Relaxed structures from a DFT study of interstitial O at the threading edge (a-type) dislocation in GaN (P63mc)

They can include metastable forms and reference structures, such as a clean host or a free molecule. Learned potentials proposed many of the starting structures, and made any amorphous part.

The defect in the perfect supercell (Ga336N336O), relaxed in r2SCAN:
673
Lattice="17.5099 -19.2996 0 20.6935 19.2996 0 0 0 10.3674" pbc="T T T"
Ga 22.372 -14.597 0.024
Ga 20.695 -11.942 0.001
Ga 23.909 -11.905 0.006
Ga 22.287 -9.184 -0.001
Ga 25.481 -9.173 0
Ga 1.565 -1.047 0.009
Ga 4.78 -0.918 0.006
Ga 7.97 -0.922 0.004
Ga 11.15 -0.921 0
Ga 6.443 1.849 0.011
Ga 9.58 1.841 0.005
Ga 12.748 1.838 0
Ga 7.994 4.61 0.009
Ga 11.16 4.6 0.002
Ga 9.566 7.362 0.002
Ga 3.516 2.057 0.129
N 17.502 -17.469 1.921
N 15.909 -14.701 1.942
N 19.112 -14.713 1.949
N 17.511 -11.951 1.95
N 11.138 -11.944 1.945
N 14.322 -11.945 1.946
N 9.549 -9.189 1.946
N 12.733 -9.189 1.948
N 15.919 -9.192 1.949
N 7.959 -6.433 1.948
N 11.143 -6.433 1.949
N 14.327 -6.434 1.949
N 17.51 -6.435 1.95
N 27.063 -6.429 1.948
N 30.245 -6.432 1.946
N 6.37 -3.677 1.95
N 19.102 -3.677 1.949
N 22.284 -3.676 1.949
N 25.467 -3.675 1.947
N 28.651 -3.674 1.945
N 31.833 -3.676 1.942
N 1.603 -0.926 1.943
N 17.511 -0.92 1.95
N 20.693 -0.92 1.948
N 23.874 -0.919 1.947
N 27.057 -0.918 1.945
N 30.239 -0.918 1.942
N 33.421 -0.919 1.937
N 36.606 -0.922 1.922
N 19.103 1.837 1.948
N 22.283 1.838 1.947
N 25.464 1.839 1.945
N 28.644 1.84 1.944
N 31.823 1.841 1.942
N 35.002 1.842 1.939
N 17.513 4.594 1.948
N 20.693 4.594 1.947
N 23.874 4.595 1.946
N 27.055 4.596 1.945
N 30.236 4.598 1.944
N 33.418 4.6 1.942
N 15.921 7.351 1.948
N 19.103 7.35 1.946
N 22.285 7.351 1.945
N 25.467 7.352 1.945
N 28.649 7.354 1.945
N 11.148 10.113 1.95
N 14.329 10.109 1.947
N 17.51 10.106 1.945
N 20.694 10.106 1.943
N 23.877 10.107 1.944
N 27.06 10.109 1.946
N 15.917 12.864 1.942
N 19.1 12.86 1.941
N 22.285 12.862 1.941
N 25.47 12.863 1.945
N 17.507 15.62 1.937
N 20.691 15.613 1.934
N 23.881 15.617 1.939
N 22.316 -14.681 1.977
N 20.699 -11.948 1.957
N 23.893 -11.933 1.96
N 19.102 -9.191 1.952
N 22.288 -9.189 1.953
N 25.477 -9.182 1.953
N 20.694 -6.434 1.95
N 23.878 -6.432 1.95
N 9.553 -3.676 1.951
N 12.737 -3.677 1.951
N 15.919 -3.678 1.95
N 4.788 -0.914 1.956
N 7.967 -0.917 1.957
N 11.148 -0.919 1.953
N 14.33 -0.92 1.951
N 6.393 1.845 1.965
N 9.566 1.841 1.958
N 12.743 1.838 1.953
N 15.922 1.837 1.95
N 3.254 1.862 2.018
N 7.978 4.603 1.962
N 11.154 4.598 1.955
N 14.333 4.595 1.951
N 9.562 7.358 1.954
N 12.741 7.354 1.951
Ga 1.609 0.934 2.542
Ga 14.317 -15.62 2.579
Ga 17.509 -15.621 2.568
Ga 20.713 -15.588 2.627
Ga 12.73 -12.864 2.583
Ga 15.915 -12.865 2.585
Ga 19.104 -12.87 2.588
Ga 22.3 -12.844 2.608
Ga 11.141 -10.108 2.585
Ga 14.325 -10.108 2.586
Ga 17.511 -10.112 2.588
Ga 20.695 -10.108 2.592
Ga 23.885 -10.097 2.595
Ga 27.067 -10.103 2.591
Ga 9.551 -7.352 2.587
Ga 12.735 -7.352 2.587
Ga 15.919 -7.354 2.588
Ga 19.102 -7.354 2.589
Ga 22.286 -7.35 2.59
Ga 25.472 -7.346 2.59
Ga 28.654 -7.349 2.587
Ga 4.779 -4.6 2.585
Ga 7.962 -4.597 2.588
Ga 11.145 -4.596 2.589
Ga 14.328 -4.597 2.589
Ga 17.511 -4.597 2.588
Ga 20.693 -4.596 2.588
Ga 23.876 -4.594 2.587
Ga 27.06 -4.592 2.586
Ga 30.243 -4.594 2.583
Ga 3.199 -1.846 2.58
Ga 6.377 -1.842 2.593
Ga 9.558 -1.84 2.593
Ga 12.74 -1.84 2.59
Ga 15.921 -1.84 2.589
Ga 19.102 -1.84 2.588
Ga 22.284 -1.839 2.587
Ga 25.466 -1.838 2.585
Ga 28.649 -1.837 2.583
Ga 31.831 -1.838 2.579
Ga 35.014 -1.84 2.571
Ga 4.819 0.91 2.638
Ga 7.981 0.92 2.602
Ga 11.155 0.918 2.594
Ga 14.333 0.917 2.59
Ga 17.513 0.917 2.588
Ga 20.693 0.918 2.587
Ga 23.874 0.918 2.585
Ga 27.055 0.919 2.584
Ga 30.234 0.92 2.582
Ga 33.414 0.919 2.579
Ga 36.596 0.913 2.566
Ga 6.389 3.686 2.608
Ga 9.566 3.68 2.598
Ga 12.743 3.676 2.592
Ga 15.923 3.675 2.589
Ga 19.103 3.675 2.587
Ga 22.284 3.675 2.585
Ga 25.465 3.676 2.584
Ga 28.647 3.677 2.583
Ga 31.828 3.679 2.581
Ga 7.971 6.442 2.598
Ga 11.151 6.437 2.592
Ga 14.331 6.433 2.589
Ga 17.512 6.432 2.586
Ga 20.694 6.432 2.585
Ga 23.876 6.433 2.584
Ga 27.058 6.434 2.584
Ga 30.24 6.435 2.583
Ga 12.738 9.192 2.588
Ga 15.919 9.189 2.585
Ga 19.102 9.188 2.583
Ga 22.285 9.188 2.583
Ga 25.468 9.189 2.584
Ga 28.652 9.19 2.585
Ga 14.326 11.947 2.584
Ga 17.507 11.944 2.582
Ga 20.693 11.944 2.58
Ga 23.877 11.945 2.582
Ga 27.062 11.945 2.585
Ga 15.915 14.703 2.579
Ga 19.096 14.698 2.577
Ga 22.285 14.701 2.577
Ga 20.681 17.456 2.564
N 14.32 -15.621 4.531
N 17.51 -15.616 4.521
N 12.731 -12.864 4.536
N 15.916 -12.864 4.538
N 19.105 -12.871 4.545
N 11.141 -10.108 4.538
N 14.326 -10.108 4.539
N 17.511 -10.111 4.542
N 20.695 -10.11 4.545
N 23.882 -10.103 4.547
N 27.064 -10.106 4.544
N 9.552 -7.352 4.54
N 12.735 -7.352 4.54
N 15.919 -7.354 4.541
N 19.102 -7.354 4.543
N 22.286 -7.352 4.543
N 28.653 -7.351 4.54
N 25.47 -7.348 4.542
N 4.78 -4.599 4.538
N 7.962 -4.596 4.542
N 11.145 -4.595 4.542
N 14.328 -4.597 4.542
N 17.511 -4.597 4.542
N 20.693 -4.596 4.541
N 23.876 -4.595 4.54
N 27.059 -4.593 4.539
N 30.241 -4.595 4.536
N 3.2 -1.848 4.524
N 6.373 -1.839 4.547
N 9.555 -1.838 4.546
N 12.738 -1.839 4.543
N 15.92 -1.84 4.542
N 19.102 -1.84 4.541
N 22.284 -1.839 4.54
N 25.466 -1.838 4.538
N 28.648 -1.838 4.536
N 31.83 -1.839 4.532
N 35.013 -1.84 4.525
N 1.592 0.918 4.511
N 11.15 0.918 4.547
N 14.331 0.917 4.543
N 17.512 0.917 4.541
N 20.693 0.917 4.54
N 23.874 0.918 4.538
N 27.055 0.919 4.536
N 30.235 0.919 4.534
N 33.415 0.918 4.53
N 36.596 0.915 4.515
N 12.74 3.675 4.545
N 15.921 3.674 4.542
N 19.103 3.674 4.54
N 22.284 3.675 4.538
N 25.466 3.676 4.537
N 28.647 3.677 4.536
N 31.83 3.678 4.534
N 11.148 6.434 4.545
N 14.329 6.432 4.542
N 17.511 6.431 4.539
N 20.694 6.432 4.538
N 23.876 6.433 4.537
N 27.058 6.434 4.537
N 30.241 6.435 4.536
N 12.736 9.191 4.541
N 15.918 9.188 4.538
N 19.102 9.188 4.536
N 22.285 9.189 4.536
N 25.469 9.19 4.537
N 28.652 9.191 4.537
N 14.325 11.946 4.537
N 17.507 11.943 4.534
N 20.693 11.944 4.533
N 23.878 11.945 4.535
N 27.063 11.946 4.538
N 15.914 14.702 4.532
N 19.095 14.697 4.528
N 22.286 14.701 4.53
N 20.679 17.449 4.509
N 20.702 -15.617 4.571
N 22.293 -12.859 4.558
N 4.79 0.916 4.578
N 7.968 0.92 4.555
N 6.378 3.678 4.559
N 9.559 3.678 4.55
N 7.966 6.437 4.55
Ga 17.492 -17.457 5.136
Ga 1.589 -0.943 5.118
Ga 15.913 -14.704 5.17
Ga 19.099 -14.707 5.195
Ga 22.297 -14.698 5.202
Ga 17.511 -11.95 5.18
Ga 11.14 -11.946 5.175
Ga 14.324 -11.947 5.176
Ga 20.693 -11.947 5.188
Ga 23.886 -11.94 5.189
Ga 9.55 -9.19 5.177
Ga 12.734 -9.19 5.178
Ga 15.919 -9.193 5.179
Ga 19.102 -9.192 5.182
Ga 22.286 -9.189 5.184
Ga 25.474 -9.185 5.183
Ga 7.96 -6.434 5.178
Ga 11.144 -6.434 5.179
Ga 14.328 -6.435 5.18
Ga 17.511 -6.435 5.18
Ga 20.693 -6.434 5.181
Ga 23.877 -6.432 5.181
Ga 27.062 -6.43 5.179
Ga 30.245 -6.432 5.176
Ga 6.37 -3.679 5.181
Ga 9.554 -3.677 5.182
Ga 12.737 -3.678 5.181
Ga 15.92 -3.678 5.18
Ga 19.102 -3.678 5.18
Ga 22.285 -3.677 5.179
Ga 25.467 -3.675 5.178
Ga 28.651 -3.675 5.175
Ga 31.833 -3.676 5.172
Ga 4.78 -0.927 5.193
Ga 7.965 -0.92 5.187
Ga 11.148 -0.92 5.184
Ga 14.33 -0.921 5.182
Ga 17.512 -0.921 5.18
Ga 20.693 -0.92 5.179
Ga 23.875 -0.919 5.177
Ga 27.057 -0.919 5.176
Ga 30.239 -0.918 5.173
Ga 33.422 -0.92 5.168
Ga 36.605 -0.921 5.162
Ga 3.181 1.835 5.187
Ga 6.38 1.843 5.204
Ga 9.561 1.84 5.188
Ga 12.741 1.838 5.184
Ga 15.922 1.837 5.181
Ga 19.103 1.837 5.179
Ga 22.284 1.837 5.177
Ga 25.465 1.838 5.176
Ga 28.646 1.839 5.174
Ga 31.826 1.84 5.171
Ga 35.007 1.839 5.163
Ga 7.97 4.6 5.192
Ga 11.151 4.597 5.185
Ga 14.332 4.595 5.181
Ga 17.512 4.594 5.179
Ga 20.694 4.594 5.177
Ga 23.875 4.595 5.176
Ga 27.057 4.596 5.175
Ga 30.239 4.597 5.174
Ga 33.422 4.597 5.172
Ga 9.558 7.356 5.185
Ga 12.74 7.354 5.181
Ga 15.921 7.351 5.178
Ga 19.103 7.351 5.177
Ga 22.285 7.351 5.176
Ga 25.467 7.352 5.176
Ga 28.65 7.353 5.176
Ga 11.146 10.112 5.18
Ga 14.328 10.11 5.177
Ga 17.51 10.106 5.175
Ga 20.693 10.107 5.174
Ga 23.877 10.107 5.175
Ga 27.06 10.108 5.176
Ga 15.917 12.865 5.173
Ga 19.099 12.86 5.17
Ga 22.285 12.863 5.171
Ga 25.47 12.862 5.175
Ga 17.505 15.621 5.167
Ga 20.688 15.614 5.163
Ga 23.879 15.616 5.173
N 17.468 -17.452 7.08
N 15.908 -14.702 7.122
N 22.292 -14.706 7.149
N 17.512 -11.952 7.134
N 11.137 -11.944 7.128
N 14.322 -11.945 7.128
N 20.695 -11.95 7.141
N 23.887 -11.941 7.14
N 9.549 -9.189 7.13
N 12.733 -9.189 7.131
N 15.919 -9.192 7.133
N 19.103 -9.192 7.135
N 22.287 -9.19 7.137
N 25.475 -9.185 7.135
N 7.959 -6.433 7.132
N 11.143 -6.433 7.132
N 14.327 -6.434 7.133
N 17.511 -6.435 7.133
N 20.694 -6.434 7.134
N 23.877 -6.433 7.134
N 27.063 -6.43 7.132
N 30.245 -6.433 7.129
N 6.369 -3.676 7.134
N 9.553 -3.676 7.135
N 12.736 -3.677 7.134
N 15.919 -3.678 7.133
N 19.102 -3.677 7.133
N 22.284 -3.677 7.132
N 25.467 -3.676 7.131
N 28.65 -3.675 7.128
N 31.832 -3.677 7.125
N 1.583 -0.991 7.051
N 4.774 -0.922 7.146
N 7.961 -0.919 7.141
N 11.146 -0.919 7.137
N 14.329 -0.92 7.135
N 17.511 -0.92 7.133
N 20.692 -0.92 7.132
N 23.874 -0.919 7.13
N 27.056 -0.919 7.128
N 30.238 -0.918 7.126
N 33.42 -0.92 7.121
N 36.605 -0.924 7.116
N 9.558 1.84 7.141
N 12.74 1.838 7.136
N 15.921 1.837 7.134
N 19.102 1.837 7.132
N 22.283 1.838 7.13
N 25.463 1.839 7.129
N 28.643 1.84 7.126
N 31.82 1.841 7.122
N 34.995 1.842 7.113
N 7.969 4.6 7.145
N 11.151 4.597 7.138
N 14.331 4.595 7.134
N 17.512 4.594 7.132
N 20.693 4.594 7.13
N 23.874 4.595 7.129
N 27.055 4.596 7.128
N 30.236 4.598 7.127
N 33.416 4.6 7.125
N 19.102 7.35 7.129
N 9.559 7.356 7.138
N 12.74 7.353 7.134
N 15.921 7.35 7.131
N 22.285 7.35 7.129
N 25.467 7.352 7.128
N 28.649 7.353 7.128
N 11.147 10.112 7.133
N 14.328 10.109 7.13
N 17.509 10.104 7.128
N 20.693 10.104 7.127
N 23.877 10.106 7.128
N 27.06 10.108 7.129
N 15.916 12.864 7.126
N 19.097 12.854 7.122
N 22.285 12.858 7.124
N 25.47 12.861 7.128
N 17.504 15.619 7.12
N 20.684 15.599 7.114
N 23.88 15.61 7.126
N 19.104 -14.716 7.152
N 3.151 1.813 7.156
N 6.368 1.841 7.155
Ga 1.516 0.848 7.638
Ga 20.681 17.436 7.747
Ga 14.315 -15.621 7.76
Ga 17.498 -15.628 7.769
Ga 20.697 -15.635 7.809
Ga 12.729 -12.863 7.766
Ga 15.913 -12.866 7.766
Ga 19.102 -12.873 7.782
Ga 22.293 -12.859 7.778
Ga 11.141 -10.108 7.768
Ga 14.325 -10.108 7.769
Ga 17.511 -10.113 7.772
Ga 20.694 -10.11 7.777
Ga 23.883 -10.102 7.775
Ga 27.066 -10.105 7.774
Ga 9.551 -7.352 7.77
Ga 12.735 -7.352 7.771
Ga 15.919 -7.354 7.772
Ga 19.102 -7.354 7.773
Ga 22.286 -7.351 7.774
Ga 25.471 -7.347 7.772
Ga 28.654 -7.35 7.77
Ga 4.779 -4.602 7.766
Ga 7.961 -4.596 7.772
Ga 11.145 -4.596 7.772
Ga 14.328 -4.597 7.772
Ga 17.511 -4.597 7.772
Ga 20.693 -4.596 7.772
Ga 23.876 -4.594 7.771
Ga 27.06 -4.593 7.769
Ga 30.242 -4.595 7.766
Ga 3.177 -1.85 7.757
Ga 6.369 -1.84 7.779
Ga 9.555 -1.839 7.776
Ga 12.738 -1.84 7.774
Ga 15.92 -1.84 7.772
Ga 19.102 -1.84 7.771
Ga 22.284 -1.839 7.77
Ga 25.466 -1.838 7.769
Ga 28.648 -1.837 7.766
Ga 31.829 -1.839 7.763
Ga 35.011 -1.842 7.757
Ga 4.765 0.92 7.777
Ga 7.967 0.919 7.778
Ga 11.15 0.918 7.776
Ga 14.331 0.917 7.773
Ga 17.512 0.917 7.772
Ga 20.693 0.918 7.77
Ga 23.874 0.918 7.769
Ga 27.054 0.919 7.767
Ga 30.233 0.92 7.764
Ga 33.409 0.92 7.758
Ga 36.582 0.92 7.753
Ga 6.376 3.684 7.789
Ga 9.561 3.679 7.779
Ga 12.742 3.676 7.775
Ga 15.922 3.675 7.772
Ga 19.103 3.675 7.77
Ga 22.284 3.675 7.769
Ga 25.465 3.676 7.768
Ga 28.646 3.677 7.766
Ga 31.827 3.678 7.764
Ga 7.968 6.44 7.78
Ga 11.15 6.436 7.775
Ga 14.33 6.432 7.772
Ga 17.512 6.431 7.77
Ga 20.694 6.431 7.768
Ga 23.876 6.432 7.768
Ga 27.058 6.433 7.767
Ga 30.24 6.435 7.766
Ga 12.737 9.191 7.771
Ga 15.918 9.188 7.769
Ga 19.101 9.187 7.767
Ga 22.285 9.188 7.766
Ga 25.468 9.189 7.767
Ga 28.652 9.19 7.768
Ga 14.325 11.947 7.767
Ga 17.506 11.941 7.764
Ga 20.691 11.942 7.763
Ga 23.877 11.943 7.765
Ga 27.062 11.945 7.768
Ga 15.913 14.702 7.763
Ga 19.091 14.691 7.758
Ga 22.282 14.695 7.759
N 1.148 0.585 9.515
N 14.296 -15.613 9.714
N 17.455 -15.592 9.718
N 12.725 -12.858 9.719
N 19.103 -12.869 9.734
N 15.905 -12.847 9.719
N 22.324 -12.794 9.729
N 11.14 -10.105 9.722
N 14.322 -10.101 9.722
N 17.51 -10.109 9.726
N 20.694 -10.103 9.73
N 23.892 -10.08 9.727
N 27.068 -10.102 9.727
N 9.551 -7.35 9.723
N 15.919 -7.352 9.725
N 19.102 -7.351 9.726
N 12.734 -7.349 9.724
N 22.286 -7.348 9.726
N 25.474 -7.34 9.725
N 28.653 -7.349 9.723
N 4.784 -4.604 9.72
N 7.962 -4.594 9.725
N 11.145 -4.595 9.726
N 14.328 -4.596 9.725
N 17.511 -4.596 9.725
N 20.693 -4.595 9.725
N 23.876 -4.593 9.724
N 27.059 -4.591 9.722
N 30.239 -4.596 9.719
N 3.197 -1.854 9.717
N 6.372 -1.835 9.732
N 9.558 -1.84 9.729
N 12.739 -1.84 9.727
N 15.921 -1.84 9.726
N 19.102 -1.84 9.724
N 22.283 -1.839 9.723
N 25.465 -1.838 9.722
N 28.645 -1.838 9.719
N 31.823 -1.842 9.716
N 34.999 -1.849 9.709
N 4.841 0.925 9.736
N 7.998 0.915 9.73
N 11.16 0.916 9.729
N 14.334 0.917 9.726
N 17.513 0.917 9.725
N 20.693 0.917 9.723
N 23.872 0.918 9.722
N 27.05 0.919 9.72
N 30.221 0.918 9.716
N 33.376 0.915 9.71
N 36.488 0.916 9.701
N 6.404 3.693 9.745
N 9.572 3.678 9.732
N 12.745 3.675 9.728
N 15.923 3.674 9.725
N 19.103 3.674 9.723
N 22.284 3.675 9.722
N 25.464 3.676 9.72
N 28.643 3.677 9.719
N 31.819 3.68 9.717
N 7.975 6.446 9.734
N 11.152 6.436 9.728
N 14.331 6.432 9.725
N 17.512 6.431 9.723
N 20.694 6.431 9.721
N 23.876 6.432 9.721
N 27.057 6.434 9.72
N 30.238 6.437 9.72
N 12.738 9.191 9.724
N 15.917 9.186 9.722
N 19.101 9.186 9.72
N 22.285 9.188 9.72
N 25.469 9.189 9.72
N 28.651 9.191 9.721
N 14.324 11.945 9.72
N 17.502 11.936 9.717
N 20.692 11.941 9.717
N 23.879 11.943 9.719
N 27.064 11.945 9.721
N 15.909 14.698 9.716
N 19.081 14.678 9.71
N 22.285 14.694 9.714
N 20.651 17.397 9.701
O 19.365 -17.451 9.818
N 20.815 -15.469 9.752
Ga 17.362 -17.441 10.349
Ga 33.413 -0.921 10.35
Ga 36.592 -0.923 10.333
Ga 20.671 15.581 10.348
Ga 15.884 -14.681 10.354
Ga 19.108 -14.729 10.357
Ga 17.509 -11.95 10.362
Ga 11.135 -11.942 10.359
Ga 14.317 -11.937 10.36
Ga 9.549 -9.189 10.361
Ga 12.731 -9.187 10.362
Ga 15.918 -9.191 10.362
Ga 19.101 -9.189 10.365
Ga 7.96 -6.434 10.362
Ga 11.143 -6.433 10.363
Ga 14.327 -6.434 10.363
Ga 17.51 -6.434 10.364
Ga 20.693 -6.432 10.364
Ga 23.878 -6.43 10.364
Ga 27.064 -6.426 10.363
Ga 30.245 -6.432 10.36
Ga 6.371 -3.677 10.363
Ga 9.555 -3.678 10.365
Ga 12.738 -3.678 10.365
Ga 15.92 -3.678 10.364
Ga 19.102 -3.677 10.364
Ga 22.284 -3.676 10.363
Ga 25.467 -3.675 10.361
Ga 28.65 -3.674 10.359
Ga 31.83 -3.678 10.355
Ga 14.331 -0.921 10.365
Ga 17.512 -0.921 10.364
Ga 20.693 -0.92 10.362
Ga 23.874 -0.919 10.361
Ga 27.055 -0.918 10.359
Ga 30.235 -0.919 10.356
Ga 15.924 1.837 10.364
Ga 19.103 1.837 10.363
Ga 22.283 1.837 10.361
Ga 25.462 1.838 10.36
Ga 28.638 1.84 10.358
Ga 31.804 1.841 10.356
Ga 34.946 1.848 10.353
Ga 14.335 4.595 10.365
Ga 17.514 4.594 10.363
Ga 20.694 4.594 10.361
Ga 23.874 4.595 10.36
Ga 27.054 4.596 10.359
Ga 30.232 4.599 10.358
Ga 33.407 4.605 10.356
Ga 19.103 7.35 10.36
Ga 12.743 7.355 10.365
Ga 15.921 7.35 10.362
Ga 22.285 7.35 10.359
Ga 25.467 7.352 10.359
Ga 28.648 7.354 10.359
Ga 11.149 10.114 10.364
Ga 14.329 10.109 10.361
Ga 17.508 10.102 10.359
Ga 20.693 10.104 10.358
Ga 23.877 10.106 10.358
Ga 27.06 10.107 10.36
Ga 19.093 12.849 10.355
Ga 15.915 12.863 10.357
Ga 22.285 12.857 10.355
Ga 25.472 12.859 10.359
Ga 17.5 15.616 10.35
Ga 23.885 15.603 10.353
